Computed values

With PBEsol, we obtain for TiNbAl6 [Cmme] (at 2 GPa) a reflectance at 589 nm of 50.95 %, a n at 589 nm of 4.501, an imaginary refractive index (589 nm) of 2.538, a n at 193 nm of 0.932 and an imaginary refractive index (193 nm) of 3.204.